Formula, Space group, System, Functional, Remark, Result
ordered Hg0.5Zn0.5S, #160, -, HSE06@PBE, -, computed band gap 1.34 eV
ordered Zr0.25Ti0.75O2, #121, -, PBE, -, volume 10.6 Å³ per atom
GeBiSbSe4, #160, -, LDA, without LO-TO splitting, highest zone-center phonon 209 cm⁻¹
ordered Sn0.25Ge0.5Si0.25O2, #35, "V(O)[0] (next to 2 Ge and 1 Sn), 24-atom host supercell, chemical potentials taken from the elemental phases", PBE, -, formation energy 3.96 eV
NaSbSeTe, #160, "Se(Sb)[0], calculated in a cell of 28 atoms", PBEsol, -, mean outward shift of the defect site's first shell of neighbours 0.074 Å; largest shift of a host atom 0.186 Å
VWS2Se2, -, "Fe(W) in a sheet, dopant: Fe, 25%", r2SCAN, doubtful, density of states within about 0.4 eV of the Fermi level 0.287 states/eV per atom
Rh-Cu-Ag compound RhCu2Ag, #10, -, revTPSS, -, density of states within about 0.4 eV of the Fermi level 0.672 states/eV per atom
zinc arsenide (ZnAs), #61, -, GLLB-SC, -, computed smallest direct gap 0.895 eV